Computed values

Q: What does SCAN give for LiNbIrAl [P-43m, cubic]?
A: The electronic density of states near the Fermi level (within about 0.4 eV) is 0.325 states/eV per atom.

Task: estimate the r²SCAN result for ordered SbP0.5As1.5Ga [F-43m, cubic].
Answer: electronic density of states near the Fermi level (within about 0.4 eV) 0.500 states/eV per atom

Task: estimate the optB86b-vdW result for TiV2SnS8 [P2/m, monoclinic].
Answer: electronic density of states near the Fermi level (within about 0.4 eV) 0.557 states/eV per atom, spin polarization ratio near the Fermi energy 59.77 % and maximum site-projected spin moment 1.067 μB

Task: estimate the HSEsol result for Co2NiPd2Al5 [P-1, triclinic].
Answer: electronic density of states near the Fermi level (within about 0.4 eV) 0.377 states/eV per atom